When (100) cleavage with Sn replacing Mo atoms at the fracture plane in Mo [Im$\bar{3}$m] (2.52 Sn per nm² or 1 per 4 primitive cells of the plane, neutral cell, cut between atomic planes 1.58 Å apart) is calculated with PBEsol on rescaled r2SCAN geometries (remark: the same calculation in r2SCAN missed its lab check; may be of another magnetic state), the change in relaxed ideal work of fracture per Sn atom (energy at the new surface minus that in the bulk, negative if embrittling) is -2.93 eV and the change in relaxed work of separation ΔW$_{sep}$/W$_{sep}$,0 relative to the pure crystal is -16.9 %.